First-principles data

formula, space group, system, functional, remark, result
LuAlS3, C2/m, -, MACE-MPA-0 (machine-learned potential), -, frequency of the lowest Γ-point optical mode (negative values denote imaginary frequencies) 22.86 cm^-1
Ag3AuCl4, I4/mmm, -, GFN1-xTB (tight binding), doubtful: it relaxed to a cell whose proportions differ from the given one's by over 8%, calculated band gap 0.6 eV
ReMoO6, P4/mmm, at 7.5 GPa, r²SCAN, -, volume 13 Å3/atom
GeSiN2O, Cm, +2% uniaxial deformation along [010], LDA, doubtful, directionally averaged hole effective mass (harmonic mean) 2.422 m_e
ordered Hf0.25Zr0.75Si, Pm, -, GGA-PBEsol, -, average DOS within approximately ±0.2 eV of the Fermi level 0.256 states/eV per atom
cubic double perovskite barium yttrium niobate, -, -3% uniaxial deformation along [111], MACE-MPA-0 (machine-learned potential), -, total energy per atom referenced to zero strain 7.374 meV/atom; applied uniaxial stress (σ > 0 for tension) -5.124 GPa
ordered ReSe0.5Te1.5, P2_1/m, -, rev-vdW-DF2, -, average DOS within approximately ±0.4 eV of the Fermi level 0.535 states/eV per atom
Si2GeO6, C222, +2% uniaxial strain along [100], GGA-PBEsol, -, volume 15 Å3/atom
AgCuGa2O4, P-6m2, -, PW91, doubtful: it includes the strain energy of another functional's geometry, ΔE_f -1.3 eV per atom
CrTiCN, P4/mmm, -, LAK, not the ground state, total magnetic moment per atom 0.7 Bohr magnetons per atom
MnP-type nickel monosilicide, -, "+2% strain along [001], no Poisson relaxation", PET-OMat-S (machine-learned potential), -, total energy per atom referenced to zero strain 3.417 meV/atom; applied uniaxial stress (σ > 0 for tension) 4.398 GPa
NiAgPt2, P4/mmm, -, GGA-PBE, -, total magnetic moment per atom 0.3 Bohr magnetons per atom